First-principles data

polar orthorhombic Pca21 phase of HfO2 in which lanthanum replaces 12.5% of the cations, filling consecutive cation planes normal to c one at a time, and 3.12% of the oxygen atoms are removed for charge balance, tetragonal-phase-mediated homogeneous ferroelectric switching, Hf28La4O62 supercell, zero external stress
functional: DFT (LDA)
remark: the same calculation in r2SCAN+rVV10 missed its lab check; the polar phase is strongly distorted; the tetragonal structure is no minimum here, so the path may pass by others; real films switch at far lower fields
intrinsic coercive field from max. dE/dP along the path, forward switching: 20.1 MV/cm
theoretical intrinsic coercivity from the steepest slope of the polarization-reversal path, backward: 6.1 MV/cm

amorphous mixed oxide of indium, gallium and zinc in the atomic proportions 3:2:1, O atom (bonded to 3 In and 1 Ga at 1.89 to 2.37 Å), no defects, quench #7
functional: DFT-r2SCAN
remark: such values missed their lab check; a learned potential made the glass
¹⁷O quadrupole coupling constant (C_Q): 3.70 MHz
η_Q: 0.81

gaseous FeH, name: iron monohydride
functional: r²SCAN-D4//ωB97X-D3(BJ)
adiabatic electron affinity: 0.92 eV

tin silicate model compound SiF3-OSn(OH)3 undergoing Si–O cleavage by HF combined with H3O⁺ in aqueous medium, 3 additional explicit water molecules, 1 M preassociated etchant, associative pathway
functional: ωB97M-V/SMD//B3LYP-D4
remark: this method missed its lab check; includes the metal's uptake of water; the metal may hold too few waters; forms with a further bridge, which can be much lower, were left out
Gibbs free energy of the third intermediate (adduct) relative to the separated reactants at 25 °C: -75.2 kJ mol⁻¹
ΔG(TS4) vs. separated reactants (Si-O breaks, H transfer, 25 °C): -44.7 kJ mol⁻¹
Gibbs free energy of the product complex relative to the separated reactants at 25 °C: -59.4 kJ mol⁻¹

amorphous mixed oxide of indium, gallium and zinc in the atomic proportions 1:1:2, Zn atom (bonded to 4 O; 2.59 Å from the defect) at interstitial H (charge +1; as a hydroxyl; nearest metals Ga at 2.5 Å, Zn at 2.6 Å, Ga at 2.7 Å, In at 2.7 Å and In at 2.8 Å)
functional: DFT-r2SCAN
remark: not checked against measurements; a learned potential made the glass; includes a lasting rearrangement of the glass; without the cell's charged background, about 0.2 eV higher per unit of positive charge; with the core hole its sign may differ
initial-state ΔBE(Zn 1s) vs. the Zn mean in the defect-free film: 0.33 eV
Zn 1s BE shift (initial state only, same atom, defective minus pristine): -0.19 eV

Ni2Al3 in P-3m1, trigonal, I_i diffusion, in its stable configuration I displaces Al and occupies its site, along [001], where diffusion is fastest, HI and H2 partial pressures of 1 bar each, dilute limit assumed, compound formation neglected
functional: PBEsol + harmonic transition-state theory on rescaled r²SCAN geometries and vibrations
remark: not checked against measurements; the lowest interstitial has a host atom off its site, which may take a high barrier to reach; in the undisturbed crystal it would dissolve less, bind to vacancies much more strongly and perhaps move faster; one saddle of the network is mostly a move of host atoms, with an assumed prefactor; reaching this path from the most stable site may cost more
log10 P (permeability in atoms/m/s, T = 100 °C): -51.7
log10 P (permeability in atoms/m/s, T = 400 °C): -21.1
log10 P (permeability in atoms/m/s, T = 800 °C): -6.9

N vacancy decorated with 2 H atoms in the interfacial region of SiO2 on the polar faces of GaN, depth 1.3 Å in the GaN, Ga-polar (0001) face against SiO2, interface 1
functional: DFT-r2SCAN
remark: one site in one model; the defect moves or rebonds away from this site; includes a wider rearrangement of the stack; its depth differs with its charge; not checked against measurements
binding energy (positive if bound) relative to 2 separate atoms of interstitial H 4.8 Å into the GaN (Fermi level at the CBM of GaN): 4.60 eV

4H-silicon carbide, substitutional Mg impurity at the Si site complexed with a Si vacancy defect, kk configuration on Si sites, total magnetic moment 0 μ_B for q = 0 and 1 μ_B for q = -1, metastable configuration for q = 0
functional: DFT-r2SCAN
remark: the same atoms are lower as another defect; may be a broken-symmetry spin state; such values missed their lab check
full width at half maximum of the emission band at 0 K for electron capture at charge 0: 0.36 eV

reaction 1/2 [ScI3]2(g) + 7/2 Si2Cl6(g) → ScSi(s) + 3 SiCl4(g) + 3 SiCl3I(g)
functional: optB88-vdW//rev-vdW-DF2
remark: this method missed its lab check, putting depositions too far uphill
ΔE_rxn (electronic): 1.49 eV
Gibbs free energy of reaction at 200 °C and 1 bar partial pressure of each gas: 0.26 eV
Gibbs free energy of reaction at 300 °C and 1 bar partial pressure of each gas: 0.04 eV
Gibbs free energy of reaction at 400 °C and 1 bar partial pressure of each gas: -0.17 eV

Ir(111) (clean surface), ordered monolayer of the thiol C11H22S (R-SH → RS* + ½ H2, R = undec-10-enyl), 3.93 molecules/nm², 1 per cell
functional: rev-vdW-DF2
remark: this kind of calculation missed its lab check; such tilts were far too large
tail-group tilt (from surface normal): 47 deg

SiH2Cl2 adsorption on GaAs(110) bearing Ga–OH and As–H terminations, one per top atom, molecular adsorbate, areal density 0.74 nm⁻²
functional: r²SCAN+rVV10
remark: the surface is metastable, as it has a lower form; at best metastable, as a reacted form is lower in r2SCAN+rVV10
slab deformation energy: 0.38 eV
adsorbate preparation energy: 1.03 eV
interaction energy of adsorbate and substrate frozen in their adsorbed geometries: -2.10 eV
nonlocal vdW term of the adsorption energy: -0.30 eV
change in zero-point energy upon adsorption: 0.04 eV
top harmonic vibrational wavenumber of the adsorbate: 2258 cm⁻¹

amorphous In-Ga-Zn oxide (In:Ga:Zn = 2:3:1), Ga atom (bonded to 5 O; 3.62 Å from the defect) (the lower in coupling of 2 such) at an O vacancy (charge 0; the missing O was bonded to 1 In and 2 Ga; nearest metals In at 1.3 Å, Ga at 1.8 Å, Ga at 2.4 Å, In at 3.3 Å and Zn at 3.5 Å)
functional: LAK on r²SCAN geometries
remark: such values missed their lab check; a learned potential made the glass
⁷¹Ga NMR quadrupolar coupling parameter C_Q: -10.7 MHz